Relaxed structures from a DFT study of Cu on Zn's site at the threading edge (a-type) dislocation in ZnO (P63mc)

They can include metastable forms and reference structures, such as a clean host or a free molecule. Learned potentials proposed many of the starting structures, and made any amorphous part.

The defect in the dipole's cell (CuO340Zn339, charge -1, net moment 1 μB), relaxed in r2SCAN:
680
Lattice="27.3351 0 0 1.646 28.0585 -0.0001 0 0 10.4225" pbc="T T T"
Zn 6.31 9.116 0.001
Zn 4.563 17.671 -0.001
Zn 10.831 17.727 0
Zn 7.69 17.751 0.001
Zn 6.057 20.532 -0.001
Zn 9.268 20.554 0
Zn 22.912 25.504 0.001
Zn 26.31 25.58 -0.001
O 12.032 8.922 1.948
O 6.276 9.164 1.946
O 9.199 9.282 1.925
O 4.638 11.911 1.95
O 10.805 12.026 1.944
O 21.373 14.154 1.942
O 24.425 14.169 1.942
O 22.897 16.965 1.915
O 19.951 17.201 1.94
O 25.841 17.231 1.94
O 21.583 20.085 1.89
O 24.21 20.091 1.887
O 19.586 0.186 1.984
O 22.96 0.174 1.984
O 16.197 0.295 1.983
O 26.363 0.257 1.983
O 2.487 0.44 1.982
O 12.762 0.497 1.983
O 5.936 0.622 1.986
O 9.34 0.644 1.987
O 17.911 2.949 1.978
O 21.28 2.889 1.979
O 24.653 2.91 1.978
O 0.726 3.013 1.979
O 14.517 3.086 1.979
O 4.181 3.21 1.983
O 11.078 3.304 1.985
O 7.641 3.438 1.997
O 22.959 5.628 1.973
O 19.631 5.656 1.973
O 26.302 5.678 1.973
O 2.35 5.813 1.973
O 16.295 5.755 1.972
O 12.916 5.927 1.972
O 5.8 6.089 1.984
O 9.445 6.242 1.991
O 21.33 8.447 1.965
O 18.16 8.538 1.964
O 24.517 8.457 1.964
O 27.675 8.575 1.962
O 15.047 8.706 1.961
O 3.407 8.79 1.957
O 19.811 11.35 1.958
O 22.906 11.284 1.956
O 25.994 11.376 1.956
O 16.764 11.541 1.96
O 1.683 11.607 1.956
O 13.758 11.755 1.955
O 7.694 12.104 1.95
O 18.364 14.375 1.953
O 27.424 14.423 1.951
O 15.36 14.595 1.957
O 3.076 14.696 1.955
O 12.359 14.812 1.956
O 6.132 14.888 1.959
O 9.264 14.924 1.959
O 16.961 17.434 1.955
O 1.494 17.497 1.955
O 13.932 17.615 1.961
O 4.556 17.676 1.963
O 10.834 17.73 1.964
O 7.688 17.752 1.965
O 18.688 20.258 1.955
O 27.114 20.289 1.955
O 2.874 20.437 1.961
O 15.619 20.398 1.961
O 6.055 20.524 1.967
O 9.268 20.546 1.968
O 12.468 20.5 1.966
O 21.208 22.758 1.974
O 24.613 22.763 1.973
O 17.706 22.996 1.98
O 28.136 23.009 1.981
O 4.229 23.18 1.976
O 14.304 23.169 1.975
O 7.6 23.262 1.976
O 10.949 23.258 1.975
O 22.912 25.497 1.992
O 26.298 25.549 1.992
O 19.538 25.558 1.993
O 2.437 25.751 1.981
O 16.09 25.771 1.981
O 5.88 25.919 1.981
O 12.673 25.931 1.981
O 9.282 25.981 1.981
Cu 22.904 21.572 2.196
Zn 19.58 2.067 2.598
Zn 22.97 2.054 2.598
Zn 26.379 2.142 2.597
Zn 16.183 2.182 2.596
Zn 2.496 2.326 2.596
Zn 12.75 2.387 2.596
Zn 5.958 2.517 2.598
Zn 9.333 2.54 2.598
Zn 17.94 4.822 2.596
Zn 21.287 4.762 2.598
Zn 24.64 4.783 2.598
Zn 0.685 4.887 2.596
Zn 14.569 4.962 2.593
Zn 4.124 5.082 2.598
Zn 11.129 5.181 2.6
Zn 7.639 5.34 2.603
Zn 19.718 7.519 2.601
Zn 22.926 7.493 2.601
Zn 26.131 7.537 2.601
Zn 1.947 7.646 2.599
Zn 16.549 7.608 2.599
Zn 13.455 7.738 2.595
Zn 4.99 7.826 2.599
Zn 10.47 7.93 2.593
Zn 21.338 10.303 2.601
Zn 24.479 10.312 2.6
Zn 18.224 10.393 2.6
Zn 27.585 10.428 2.599
Zn 3.276 10.642 2.592
Zn 15.181 10.561 2.596
Zn 12.177 10.769 2.587
Zn 6.226 10.999 2.606
Zn 9.232 11.101 2.599
Zn 22.904 13.129 2.594
Zn 19.797 13.197 2.594
Zn 26.009 13.223 2.592
Zn 16.781 13.397 2.593
Zn 1.683 13.462 2.59
Zn 13.778 13.61 2.591
Zn 4.669 13.755 2.6
Zn 7.71 13.939 2.608
Zn 10.777 13.863 2.601
Zn 21.349 15.987 2.582
Zn 24.456 16.001 2.581
Zn 18.368 16.228 2.588
Zn 27.435 16.275 2.586
Zn 3.088 16.549 2.598
Zn 15.379 16.453 2.594
Zn 6.146 16.737 2.605
Zn 12.346 16.661 2.6
Zn 9.255 16.773 2.606
Zn 22.902 18.773 2.557
Zn 20.066 19.04 2.586
Zn 25.738 19.07 2.585
Zn 17.101 19.291 2.592
Zn 1.377 19.353 2.594
Zn 4.488 19.535 2.598
Zn 14.014 19.474 2.595
Zn 7.667 19.612 2.601
Zn 10.857 19.589 2.599
Zn 19.401 22.026 2.562
Zn 26.428 22.06 2.563
Zn 15.967 22.242 2.579
Zn 2.551 22.284 2.581
Zn 5.932 22.389 2.591
Zn 9.274 22.414 2.594
Zn 12.608 22.364 2.59
Zn 21.222 24.63 2.596
Zn 24.604 24.635 2.596
Zn 17.762 24.87 2.592
Zn 28.082 24.882 2.593
Zn 14.344 25.044 2.593
Zn 4.197 25.056 2.594
Zn 7.595 25.137 2.597
Zn 10.966 25.132 2.597
Zn 22.915 27.381 2.599
Zn 26.323 27.441 2.597
Zn 19.514 27.451 2.596
Zn 2.445 27.635 2.596
Zn 16.079 27.657 2.595
Zn 5.898 27.805 2.596
Zn 12.665 27.817 2.596
Zn 9.29 27.864 2.599
Zn 7.778 8.318 2.758
O 10.498 7.924 4.545
O 9.22 11.063 4.546
O 21.343 15.971 4.534
O 24.468 15.985 4.534
O 22.906 18.746 4.488
O 20.069 19.028 4.539
O 25.741 19.061 4.54
O 19.582 2.083 4.587
O 22.97 2.071 4.587
O 16.183 2.202 4.585
O 26.379 2.167 4.585
O 2.495 2.35 4.586
O 12.749 2.404 4.588
O 5.952 2.523 4.593
O 9.334 2.542 4.593
O 17.944 4.836 4.578
O 21.289 4.776 4.579
O 24.639 4.8 4.579
O 0.682 4.908 4.579
O 14.572 4.976 4.579
O 4.122 5.101 4.585
O 11.123 5.198 4.588
O 7.625 5.305 4.602
O 19.722 7.524 4.569
O 22.927 7.5 4.569
O 26.13 7.545 4.567
O 16.557 7.609 4.565
O 1.948 7.652 4.562
O 13.468 7.736 4.558
O 4.996 7.828 4.557
O 7.808 8.032 4.607
O 21.338 10.3 4.565
O 24.483 10.31 4.564
O 18.222 10.387 4.564
O 27.593 10.422 4.562
O 3.287 10.638 4.559
O 15.179 10.552 4.563
O 12.175 10.77 4.554
O 6.252 10.947 4.558
O 22.906 13.121 4.554
O 19.791 13.186 4.556
O 26.021 13.212 4.554
O 16.771 13.384 4.561
O 1.699 13.45 4.558
O 13.768 13.601 4.562
O 4.688 13.731 4.562
O 10.765 13.846 4.559
O 7.714 13.916 4.562
O 18.363 16.213 4.553
O 27.445 16.261 4.552
O 15.373 16.44 4.565
O 3.099 16.533 4.565
O 12.338 16.649 4.567
O 6.152 16.722 4.569
O 9.253 16.761 4.569
O 1.378 19.34 4.566
O 17.105 19.277 4.565
O 4.489 19.525 4.572
O 14.014 19.462 4.571
O 7.666 19.606 4.574
O 10.855 19.581 4.574
O 19.372 22.035 4.584
O 26.46 22.073 4.582
O 15.955 22.243 4.58
O 2.563 22.288 4.58
O 5.935 22.394 4.58
O 9.273 22.417 4.58
O 12.604 22.365 4.58
O 21.206 24.643 4.603
O 24.622 24.652 4.602
O 17.757 24.887 4.588
O 28.088 24.904 4.588
O 4.198 25.074 4.585
O 10.965 25.144 4.584
O 14.342 25.057 4.585
O 7.595 25.151 4.585
O 22.915 27.389 4.596
O 19.511 27.471 4.591
O 26.327 27.465 4.591
O 2.446 27.661 4.587
O 16.077 27.677 4.587
O 5.896 27.823 4.588
O 12.665 27.83 4.588
O 9.289 27.877 4.589
O 22.911 21.665 4.858
Zn 9.382 6.301 5.141
Zn 19.584 0.201 5.206
Zn 22.959 0.19 5.206
Zn 16.194 0.316 5.2
Zn 26.365 0.282 5.201
Zn 2.489 0.466 5.2
Zn 12.76 0.519 5.199
Zn 5.937 0.635 5.201
Zn 9.342 0.655 5.201
Zn 21.278 2.903 5.202
Zn 24.653 2.926 5.2
Zn 0.728 3.034 5.196
Zn 17.909 2.962 5.199
Zn 14.512 3.103 5.194
Zn 4.185 3.229 5.194
Zn 11.071 3.327 5.191
Zn 7.643 3.423 5.196
Zn 22.958 5.633 5.197
Zn 19.628 5.659 5.195
Zn 26.306 5.684 5.192
Zn 2.362 5.819 5.179
Zn 16.286 5.756 5.186
Zn 12.892 5.931 5.166
Zn 5.829 6.102 5.16
Zn 21.33 8.442 5.202
Zn 18.162 8.529 5.199
Zn 24.517 8.452 5.201
Zn 27.676 8.565 5.199
Zn 15.054 8.692 5.196
Zn 3.407 8.78 5.196
Zn 12.053 8.916 5.191
Zn 6.31 9.117 5.212
Zn 9.212 9.25 5.195
Zn 19.808 11.339 5.203
Zn 22.907 11.274 5.204
Zn 26.001 11.365 5.203
Zn 16.761 11.528 5.199
Zn 1.691 11.595 5.197
Zn 13.759 11.744 5.197
Zn 4.656 11.886 5.199
Zn 10.8 12.008 5.197
Zn 7.699 12.086 5.207
Zn 21.369 14.141 5.199
Zn 24.434 14.155 5.199
Zn 18.355 14.362 5.195
Zn 27.438 14.41 5.193
Zn 15.352 14.583 5.199
Zn 3.091 14.68 5.2
Zn 12.351 14.799 5.203
Zn 6.14 14.877 5.208
Zn 9.263 14.916 5.209
Zn 22.9 16.947 5.171
Zn 19.947 17.184 5.184
Zn 25.849 17.215 5.184
Zn 16.957 17.423 5.2
Zn 1.502 17.487 5.202
Zn 13.928 17.607 5.206
Zn 4.561 17.671 5.209
Zn 10.832 17.727 5.211
Zn 7.69 17.751 5.212
Zn 21.6 20.004 5.242
Zn 24.2 20.021 5.238
Zn 18.689 20.254 5.2
Zn 27.118 20.291 5.201
Zn 2.873 20.442 5.207
Zn 15.622 20.398 5.206
Zn 6.054 20.532 5.209
Zn 12.471 20.504 5.208
Zn 9.268 20.553 5.21
Zn 21.19 22.766 5.241
Zn 24.633 22.775 5.241
Zn 17.702 23.012 5.202
Zn 28.14 23.03 5.202
Zn 4.228 23.2 5.204
Zn 14.306 23.184 5.203
Zn 7.6 23.278 5.205
Zn 10.951 23.272 5.205
Zn 22.912 25.498 5.211
Zn 19.529 25.578 5.204
Zn 26.305 25.572 5.204
Zn 2.438 25.778 5.204
Zn 16.087 25.792 5.203
Zn 5.881 25.94 5.203
Zn 12.674 25.949 5.202
Zn 9.283 25.998 5.204
O 9.199 9.282 7.137
O 22.897 16.936 7.117
O 19.936 17.176 7.145
O 25.855 17.207 7.145
O 19.585 0.189 7.196
O 22.96 0.176 7.196
O 16.192 0.302 7.193
O 26.368 0.265 7.193
O 2.489 0.443 7.193
O 12.76 0.499 7.194
O 5.936 0.623 7.197
O 9.34 0.645 7.198
O 21.279 2.891 7.19
O 24.654 2.911 7.189
O 0.728 3.015 7.189
O 17.911 2.95 7.189
O 14.515 3.088 7.189
O 4.182 3.21 7.194
O 11.077 3.305 7.196
O 7.641 3.438 7.208
O 22.959 5.628 7.184
O 19.631 5.656 7.184
O 26.302 5.678 7.184
O 2.351 5.814 7.184
O 16.295 5.755 7.183
O 12.915 5.928 7.183
O 5.801 6.089 7.195
O 9.445 6.242 7.202
O 21.33 8.446 7.175
O 18.16 8.537 7.175
O 24.518 8.456 7.175
O 27.675 8.573 7.173
O 15.046 8.705 7.172
O 3.408 8.789 7.168
O 12.032 8.922 7.158
O 6.277 9.164 7.157
O 19.81 11.346 7.168
O 22.906 11.28 7.167
O 25.995 11.372 7.167
O 16.762 11.537 7.17
O 1.685 11.604 7.166
O 13.757 11.754 7.166
O 4.639 11.91 7.161
O 10.804 12.026 7.155
O 7.694 12.104 7.161
O 21.37 14.145 7.154
O 24.427 14.16 7.154
O 18.358 14.366 7.162
O 27.43 14.414 7.16
O 15.357 14.593 7.168
O 3.078 14.694 7.166
O 12.357 14.811 7.167
O 6.133 14.887 7.17
O 9.264 14.924 7.17
O 16.953 17.431 7.168
O 1.501 17.494 7.167
O 13.928 17.614 7.171
O 4.56 17.675 7.173
O 10.832 17.73 7.175
O 7.689 17.752 7.176
O 21.558 20.042 7.174
O 24.23 20.051 7.173
O 18.663 20.256 7.159
O 27.137 20.287 7.159
O 2.885 20.438 7.171
O 15.607 20.399 7.171
O 6.059 20.525 7.177
O 9.267 20.547 7.178
O 12.464 20.501 7.176
O 21.147 22.781 7.237
O 24.679 22.79 7.235
O 17.687 23.002 7.189
O 28.156 23.016 7.188
O 4.236 23.183 7.186
O 14.298 23.171 7.185
O 7.602 23.263 7.186
O 10.948 23.259 7.186
O 22.912 25.497 7.204
O 19.523 25.577 7.198
O 26.314 25.569 7.197
O 2.442 25.755 7.193
O 16.085 25.775 7.193
O 5.882 25.921 7.192
O 12.671 25.933 7.192
O 9.282 25.982 7.192
Zn 22.9 18.743 7.75
Zn 22.909 21.65 7.679
Zn 19.581 2.07 7.809
Zn 22.97 2.056 7.809
Zn 26.381 2.147 7.808
Zn 16.181 2.187 7.807
Zn 2.497 2.328 7.807
Zn 12.749 2.389 7.807
Zn 5.959 2.518 7.809
Zn 9.333 2.541 7.809
Zn 17.939 4.823 7.808
Zn 21.287 4.763 7.809
Zn 24.64 4.784 7.809
Zn 0.686 4.889 7.807
Zn 14.568 4.963 7.804
Zn 4.125 5.083 7.809
Zn 11.129 5.182 7.811
Zn 7.639 5.34 7.814
Zn 19.718 7.519 7.812
Zn 22.926 7.493 7.812
Zn 26.131 7.537 7.812
Zn 1.948 7.646 7.81
Zn 16.548 7.607 7.81
Zn 13.454 7.738 7.806
Zn 4.991 7.825 7.81
Zn 10.47 7.93 7.804
Zn 21.338 10.301 7.812
Zn 24.48 10.311 7.811
Zn 18.223 10.391 7.812
Zn 27.587 10.426 7.81
Zn 3.277 10.64 7.804
Zn 15.179 10.559 7.808
Zn 12.176 10.768 7.798
Zn 6.227 10.999 7.818
Zn 9.232 11.1 7.81
Zn 22.904 13.126 7.804
Zn 19.793 13.192 7.805
Zn 26.013 13.219 7.803
Zn 16.776 13.392 7.804
Zn 1.688 13.458 7.801
Zn 13.775 13.608 7.803
Zn 4.671 13.754 7.811
Zn 7.711 13.938 7.819
Zn 10.776 13.863 7.812
Zn 21.343 15.979 7.792
Zn 24.462 15.994 7.791
Zn 18.356 16.216 7.8
Zn 27.447 16.265 7.799
Zn 3.094 16.546 7.809
Zn 15.372 16.45 7.805
Zn 6.148 16.735 7.817
Zn 12.343 16.66 7.812
Zn 9.255 16.772 7.817
Zn 20.034 19.016 7.786
Zn 25.768 19.048 7.788
Zn 17.087 19.289 7.803
Zn 1.391 19.351 7.805
Zn 4.494 19.534 7.809
Zn 14.007 19.472 7.806
Zn 7.668 19.612 7.812
Zn 10.854 19.588 7.811
Zn 19.371 22.021 7.77
Zn 26.461 22.057 7.772
Zn 15.957 22.242 7.789
Zn 2.562 22.284 7.791
Zn 5.936 22.389 7.802
Zn 9.274 22.414 7.805
Zn 12.605 22.363 7.801
Zn 21.202 24.658 7.804
Zn 24.625 24.665 7.804
Zn 17.758 24.874 7.802
Zn 28.087 24.886 7.803
Zn 14.341 25.046 7.804
Zn 4.2 25.057 7.804
Zn 7.596 25.137 7.808
Zn 10.966 25.133 7.808
Zn 22.914 27.383 7.809
Zn 19.509 27.463 7.808
Zn 26.328 27.454 7.808
Zn 2.448 27.639 7.807
Zn 16.077 27.66 7.806
Zn 5.899 27.806 7.807
Zn 12.664 27.818 7.807
Zn 9.29 27.865 7.81
Zn 7.779 8.316 7.969
O 21.34 15.964 9.747
O 24.47 15.979 9.747
O 22.904 18.721 9.697
O 20.032 19.006 9.749
O 19.582 2.084 9.798
O 22.97 2.073 9.798
O 16.183 2.203 9.797
O 26.38 2.169 9.797
O 2.495 2.35 9.798
O 12.749 2.404 9.799
O 5.952 2.523 9.804
O 9.334 2.542 9.804
O 17.943 4.836 9.79
O 21.289 4.776 9.79
O 24.639 4.801 9.79
O 0.683 4.909 9.79
O 14.572 4.977 9.79
O 4.122 5.101 9.796
O 11.123 5.198 9.8
O 7.625 5.305 9.814
O 19.721 7.523 9.78
O 22.927 7.5 9.781
O 26.13 7.544 9.778
O 16.557 7.608 9.776
O 1.949 7.652 9.774
O 13.468 7.735 9.769
O 4.996 7.828 9.769
O 10.498 7.924 9.756
O 7.808 8.032 9.818
O 21.338 10.299 9.776
O 24.483 10.309 9.775
O 18.221 10.386 9.776
O 27.594 10.421 9.774
O 3.288 10.636 9.771
O 15.177 10.55 9.775
O 12.175 10.77 9.765
O 6.252 10.947 9.769
O 9.22 11.063 9.757
O 22.906 13.118 9.765
O 19.788 13.183 9.767
O 26.023 13.209 9.766
O 1.702 13.448 9.77
O 16.767 13.38 9.773
O 13.766 13.6 9.773
O 4.69 13.731 9.773
O 10.764 13.846 9.771
O 7.714 13.915 9.773
O 18.355 16.204 9.766
O 27.451 16.255 9.766
O 15.368 16.438 9.776
O 3.102 16.531 9.776
O 12.336 16.648 9.779
O 6.153 16.722 9.78
O 9.252 16.761 9.781
O 25.773 19.042 9.751
O 1.39 19.338 9.778
O 17.091 19.275 9.778
O 4.494 19.524 9.783
O 14.008 19.461 9.783
O 7.667 19.605 9.786
O 10.853 19.581 9.785
O 22.914 21.664 9.794
O 19.356 22.024 9.8
O 26.478 22.064 9.799
O 15.951 22.243 9.792
O 2.568 22.288 9.792
O 5.936 22.394 9.792
O 9.273 22.417 9.792
O 12.602 22.366 9.791
O 21.204 24.657 9.815
O 24.625 24.667 9.814
O 17.757 24.887 9.801
O 28.088 24.904 9.8
O 4.199 25.075 9.797
O 10.965 25.144 9.796
O 14.341 25.058 9.796
O 7.595 25.151 9.796
O 22.915 27.393 9.806
O 19.51 27.474 9.805
O 26.328 27.469 9.804
O 2.447 27.662 9.799
O 16.077 27.677 9.799
O 5.896 27.823 9.799
O 12.665 27.83 9.799
O 9.289 27.877 9.8
Zn 19.584 0.203 10.417
Zn 22.959 0.192 10.417
Zn 16.192 0.318 10.413
Zn 26.367 0.285 10.414
Zn 2.49 0.467 10.412
Zn 12.759 0.519 10.411
Zn 5.937 0.635 10.413
Zn 9.342 0.656 10.412
Zn 21.278 2.904 10.414
Zn 24.653 2.927 10.412
Zn 0.729 3.035 10.408
Zn 17.909 2.963 10.411
Zn 14.512 3.104 10.406
Zn 4.185 3.229 10.406
Zn 11.071 3.327 10.403
Zn 7.643 3.423 10.408
Zn 22.958 5.633 10.409
Zn 19.628 5.659 10.407
Zn 26.306 5.683 10.403
Zn 2.363 5.819 10.39
Zn 16.286 5.756 10.397
Zn 12.891 5.931 10.378
Zn 5.83 6.102 10.371
Zn 9.382 6.301 10.352
Zn 21.329 8.44 10.413
Zn 18.161 8.527 10.411
Zn 24.518 8.45 10.413
Zn 27.676 8.563 10.411
Zn 15.053 8.691 10.408
Zn 3.408 8.78 10.408
Zn 12.053 8.916 10.403
Zn 9.212 9.249 10.406
Zn 19.807 11.336 10.415
Zn 22.907 11.271 10.416
Zn 26.002 11.362 10.414
Zn 16.759 11.525 10.411
Zn 1.693 11.592 10.41
Zn 13.758 11.743 10.409
Zn 4.656 11.886 10.411
Zn 10.8 12.008 10.409
Zn 7.699 12.086 10.419
Zn 21.367 14.133 10.409
Zn 24.435 14.147 10.409
Zn 18.351 14.355 10.408
Zn 27.441 14.404 10.406
Zn 15.35 14.581 10.41
Zn 3.093 14.679 10.411
Zn 12.35 14.799 10.415
Zn 6.14 14.877 10.42
Zn 9.263 14.916 10.42
Zn 22.9 16.929 10.393
Zn 19.939 17.167 10.401
Zn 25.855 17.202 10.4
Zn 16.952 17.421 10.41
Zn 1.506 17.485 10.411
Zn 13.925 17.606 10.419
Zn 21.58 19.975 10.373
Zn 24.213 20.001 10.363
Zn 18.673 20.246 10.417
Zn 27.131 20.283 10.419
Zn 2.881 20.443 10.419
Zn 15.613 20.4 10.418
Zn 12.467 20.505 10.421
Zn 21.156 22.774 10.402
Zn 24.67 22.787 10.404
Zn 17.693 23.014 10.416
Zn 28.15 23.033 10.418
Zn 4.231 23.201 10.416
Zn 14.303 23.185 10.415
Zn 7.601 23.279 10.417
Zn 10.95 23.273 10.416
Zn 19.525 25.584 10.421
Zn 2.44 25.779 10.414
Zn 16.086 25.793 10.413
Zn 5.882 25.941 10.415
Zn 12.673 25.949 10.414
Zn 9.283 25.999 10.415
